Simulation summary

Compound; Case; Theory; Mean Ir-O bond length between added atoms and the substrate [Å]
fcc Ir(100) with an O coverage of 7.6 atoms/nm², randomly deposited and annealed; mean of 2 samples, 118 Å² surface cell; r2SCAN; 1.92